{"formula": "tetragonal In₃PAs₂", "sg": "I4̄m2, No. 119", "xc": "MACE-MPA-0 (machine-learned potential)", "atomic volume [Å^3/atom]": 28.6}
{"formula": "monoclinic Au₃CuSn₄", "sg": "C2/m, No. 12", "case": "(001)-plane biaxial strain: +2%", "xc": "r2SCAN", "d_max from Au to its first coordination shell [Å]": 2.994, "strain perpendicular to the (001) plane [%]": -2.201}